Computed values

- InGaAs2 channel with an amorphous Nb0.6Hf0.4O1.67N0.42 dielectric: r²SCAN with hybrid band edges (remark: a learned potential made the glass; this method failed its lab check) conduction-band offset (Nb0.6Hf0.4O1.67N0.42 minus InGaAs2) 1.334 eV, valence-band offset (InGaAs2 minus Nb0.6Hf0.4O1.67N0.42) 2.033 eV
- IrO2(110)/HgCdTe2(001) [zincblende (100)] Schottky contact: r²SCAN+rVV10 with HSE06 band edges (remark: this method failed a lab check: a barrier's change between two metals on one substrate) Ec − EF at the interface -0.03 eV, EF − Ev at the interface 0.46 eV
- TiSi on Cd2SeTe(001): r²SCAN with HSE06 band edges (remark: this method failed a lab check: a barrier's change between two contacts on one III–V crystal; this method failed a lab check: a barrier's change between two nitrides or other such compounds on Si or Ge) Ec − EF at the interface -0.20 eV, EF − Ev at the interface 1.30 eV
- HfSi(210)/GeAsSe(001) Schottky contact: r²SCAN+rVV10 with HSE06 band edges (remark: this method failed a lab check: a barrier's change between two metals on one substrate) Ec − EF at the interface 1.25 eV, EF − Ev at the interface 1.02 eV